crystal  symmetry  case  theory  remark  surface energy γ [J/m²]
MgAuCu2  #139  (100) surface plane, film 3.9 angstroms in thickness  MACE-MPA-0 (machine-learned potential)  -  1.0
Ir-Cu compound IrCu$_3$  P4/nmm  (100) face, 8.0 Å film  r²SCAN  -  2.1
Sr-Pd-Bi compound SrPd$_2$Bi  Pna2$_1$  (010) face, 9.7 Å film  r²SCAN  -  0.9
CdCu$_2$GeSSe$_3$(010)  Cm  8.0 Å film  r2SCAN+D3(BJ)  -  0.7
Ta-Cu compound TaCu$_5$  P4/mmm  (110) face, 5.7 Å film  LDA  doubtful: it includes the strain energy of another functional's geometry  2.5
platinum nickel silver oxide (PtNi$_2$Ag$_3$O$_6$)  C2/m  (010) face, 4.5 Å film  r²SCAN  -  1.1
β-molybdenum monoboride(100)  Cmcm  9.4 Å film  r²SCAN  -  3.9
BiPbO$_2$Cl(110)  Cmcm  20.4 Å film  WC  doubtful: it includes the strain energy of another functional's geometry  0.4
GaS  Pnnm  (001) surface, 10.9 Å film  LDA  doubtful: it includes the strain energy of another functional's geometry  0.7
hafnium titanium nitride (HfTi$_4$N$_5$)  Immm  (010) face, 8.6 Å film  PBEsol  -  1.6
Sc2HfB6  P6/mmm  (10-10) surface, 9.4 Å film  PBEsol  -  3.4
magnesium cadmium zinc selenide (MgCdZnSe$_3$)  Imm2  (010) face, 4.2 Å film  r²SCAN  -  0.4
TaLaN$_2$O(010)  Pbcm  8.4 Å film  vdW-DF  doubtful: it includes the strain energy of another functional's geometry  1.4
Ti-Ag-Al compound Ti$_2$AgAl$_3$  Cmmm  (010) face, 12.4 Å film  r2SCAN+SOC  -  2.0
Ti4VIr3  I4/mmm  (100) surface, 8.7 Å film  r²SCAN  -  2.2
V5Ir  Cmmm  (100) surface, 6.4 Å film  r2SCAN+rVV10  -  3.3